First-principles data

orthorhombic ScIrSi (space group Pnma, orthorhombic)
functional: r²SCAN
magnetic moment: 0.00 μB/atom